{"formula": "pristine (100) surface of TiN", "case": "pyridine adsorbed, 1.16 nm² supercell", "xc": "r²SCAN+rVV10", "shortest N–Ti distance between the molecule and the surface (N in the molecule, Ti in the surface) [Å]": 2.06, "shortest C–Ti distance between the molecule and the surface (C in the molecule, Ti in the surface) [Å]": 2.26, "maximum C–C bond extension Δr/r0 in the molecule on adsorption [%]": 6, "net Bader charge of the adsorbed molecule [e]": -1.06}